hydroxylated (-111) surface of monoclinic HfO₂ with 2.3 terminal and 2.3 bridging OH groups per nm², surface Hf atom (bonded to 7 O, and to F of the adsorbate; 1.9 Å below the adsorbate-free surface's top heavy atom) beside intact adsorbed WF6, 0.76 nm⁻² coverage by HSE06 ΔSCF on r2SCAN+rVV10 geometries (remark: its lab check passed, but had no case like this; its calibration, in a metal, may not carry over; less sure for a transition metal in a compound) => core-level Hf 4f7/2 binding energy (from the vacuum level of the adsorbate-free surface, calibrated to one measured line) 21.76 eV